Q: What does r2SCAN+U give for orthorhombic K3Co2Cl2F5 (No. 44)?
A: The hole mass (along c) is 16 m_e and the hole mass (along a) is 16 m_e.

Task: estimate the r2SCAN meta-GGA result for orthorhombic Sn3B3O7F (No. 33).
Answer: hole mass (along b) 2.1 m_e, hole mass (along c) 2.3 m_e and hole mass (along a) 4.2 m_e

Task: estimate the r2SCAN meta-GGA result for tetragonal YCuOSe (No. 129).
Answer: hole mass (in the ab plane) 0.64 m_e and hole mass (along c) 3.1 m_e

Q: What does r2SCAN+U give for trigonal TlVW2O8 (No. 164)?
A: The hole mass (in the ab plane) is 4.1 m_e.

Q: What does r2SCAN+rVV10 give for Li3(SO3)(OH) (P21/m)?
A: The hole mass (at 2° from c) is 2.4 m_e, the hole mass (along b) is 2.9 m_e and the hole mass (at 2° from the normal to the bc plane) is 16 m_e.

Task: estimate the r2SCAN+rVV10 result for Pr(HSeO3)(SeO3) (Pca21).
Answer: hole mass (along a) 4.8 m_e, hole mass (along b) 6.1 m_e and hole mass (along c) 39 m_e

Task: estimate the r2SCAN meta-GGA result for monoclinic KGaP2O7 (No. 14).
Answer: hole mass (at 6° from the normal to the ab plane) 2.2 m_e, hole mass (along b) 6.1 m_e and hole mass (at 6° from a) 9.0 m_e

Q: What does r2SCAN+U give for triclinic Cr8O21 (No. 2)?
A: The hole mass (along b) is 9.7 m_e.

Q: What does r2SCAN meta-GGA give for monoclinic Fr3LaF6 (No. 12)?
A: The hole mass (at 4° from the normal to the bc plane) is 2.5 m_e, the hole mass (along b) is 3.0 m_e and the hole mass (at 4° from c) is 3.3 m_e.

Task: estimate the r2SCAN meta-GGA result for BaMgZnV2O8 (Iba2).
Answer: hole mass (along c) 11 m_e, hole mass (along b) 12 m_e and hole mass (along a) 13 m_e

Q: What does r2SCAN+U give for Cs3NiF7 (P4/mbm)?
A: The hole mass (in the ab plane) is 2.0 m_e and the hole mass (along c) is 36 m_e.

Q: What does r2SCAN+U give for monoclinic AgNi(CO3)2 (No. 15)?
A: The hole mass (at 6° from c) is 2.0 m_e, the hole mass (at 6° from the normal to the bc plane) is 7.5 m_e and the hole mass (along b) is 9.7 m_e.